Computed values

r²SCAN+rVV10 gives a free-standing (010) film of 6 cation layers cut from monoclinic (P21/c) Hf0.5Zr0.5O2 (Hf and Zr in alternate planes, at -1.5% biaxial strain, bare) (remark: not checked against measurements) an in-plane polar displacement of cations relative to anions at the film centre (magnitude) of 0.030 Å and an absolute value of the out-of-plane polar displacement u_OOP (cations relative to anions, slab centre) of 0.006 Å.